DFT results

crystal, space group, system, functional, remark, total magnetic moment per atom [μ_B/atom]
Fe5 Ni7, C2/m, -, r²SCAN, -, 1.6
Co1 Cu1 Ni1(100), P4/nmm, 4.9 Å film, HSE06, -, 1.0
Sc1 Zn3 Zr1, -, "(010)-oriented film, about 13 Å thick (on the ordered crystal's own axes), with Er for the outermost Sc", PBEsol, -, 0.5
Al3 Fe1 Ti2, P63/mmc, -, PBEsol, -, 0.0
Cu1 K2 O2(110), I4/mmm, 10.9 Å film, LDA, -, 0.0
Cr1 Ga1 Ir1 Ru1(110), F-43m, 6.3 Å film, PBEsol, not the ground state, 0.5
NbCo2Ni, R-3m, "(0001) surface, 6.2 Å film", PBEsol+SOC, -, 0.3
Gd1 O4 V1, -, "(100)-oriented film, about 7 Å thick, with S for the outermost O", HISS, -, 1.2
Co4Fe4Pd3PtNi4, C2/m, -, BEEF-vdW, -, 1.4
Al1 Co1 Cu1 Ir1, -, "(110)-oriented film, about 8 Å thick", r²SCAN, -, 0.5
Co2 Ir1 Ti3, P-3m1, -, BEEF-vdW, -, 0.4
Ni1 O3 Tl1(100), Pnma, 8.0 Å film, HSE06, -, 0.2
Na1 O6 Pb2 Ru1(001), P21/c, 8.1 Å film, HSE06, "doubtful: the cells may differ in a second way, such as a distortion that only some of them made, so their differences needn't come from the stated change", 0.1
Li3 O4 U1(100), I4/mmm, 4.4 Å film, PBEsol, -, 0.1
Co1 Rh1 Ru1(100), I4mm, 9.2 Å film, HSE06, "doubtful: the cells may be in different spin or electronic states, so their differences needn't come from the stated change", 1.0
Al7 Co2 Fe2, C2/m, -, PBEsol, -, 0.2
O3 V1 Zn1(001), P-1, 10.0 Å film, r²SCAN+rVV10, -, 0.2
Fe1 Ni2 Pt1, Pm, -, r²SCAN, -, 1.2
Ni2 Pt7, -, "(11-20)-oriented film, about 7 Å thick ({211} on the underlying cubic axes), with Ir for the outermost Pt", LDA, -, 0.2
C1 Ga2 Ti6, Fm-3m, -, PBEsol, -, 0.2
MnFe2F8, I-42m, "(101) surface, 8.7 Å film", WC, not the ground state; doubtful: the result may owe much to the strain of another method's geometry, 1.3
Co4 Ga5 Rh1(110), P4/mmm, 8.2 Å film, PBEsol, -, 0.0
Pd1 V2(100), P4/nmm, 5.9 Å film, PBEsol, -, 0.4
Mn6AlGa2B6, C2/m, -, r²SCAN, "doubtful: the cells may be in different spin or electronic states, so their differences needn't come from the stated change", 0.8
K2NiCl4, I4/mmm, "(100) surface, 11.8 Å film", PBEsol, "doubtful: the cells may be in different spin or electronic states, so their differences needn't come from the stated change", 0.1
ScMnSi, P4/nmm, -, HISS, -, 1.3
Fe1 La2 Ru1 Si4(010), Amm2, 8.4 Å film, HSE06, -, 0.2
Co3Ag, P-6m2, -, PBEsol, -, 1.2
Ca1 Ir1 O4(010), P21/c, 10.3 Å film, LDA, -, 0.0
Fe3As, P63/mmc, "(0001) surface, 6.3 Å film", r²SCAN, -, 2.2
Ca1 Co3 Mg1 O8, Cm, -, N12, -, 0.2
MoCo3Al2, P4/mmm, "(110) surface, 3.9 Å film", PBEsol, doubtful, 0.2